When NiMg3Si3 (C2/m, no. 12) is calculated with r²SCAN, the formation energy is -0.22 eV per atom.